First-principles data

* 4H-SiC, La<sub>C</sub>, 4H stacking, hexagonal C position, Q = +3, La relaxed off-centre, free-carrier scattering not included, N<sub>def</sub> = 1·10²⁰ cm⁻³, orientation-averaged: HSE06 (partly with r2SCAN force constants) + T-matrix and Boltzmann transport (remark: the same calculation in r2SCAN missed its lab check on dopants that give free carriers; the defect's scattering is probably a little low; from a small supercell, whose images affect the defect strongly) lattice thermal conductivity at 300 K (with only the defect's force-constant change) 161 W/(m K)